DFT results

According to DFT (r2SCAN), ordered ZnS0.25Se0.75 (P-43m, no. 215) (at a pressure of 2 GPa) has a mean lattice thermal conductivity at 300 K of 16.91 W/(m K) and a mean lattice thermal conductivity at 300 K with a single isotope of each element of 17.72 W/(m K).
According to PET-OMat-S+D3(BJ) (machine-learned potential), ordered AlP0.5Sb0.5 (Pmc21, no. 26) (under biaxial strain of -0.5% in the (001) plane) has a mean lattice thermal conductivity at 300 K of 23.88 W/(m K) and a mean lattice thermal conductivity at 300 K with a single isotope of each element of 24.20 W/(m K).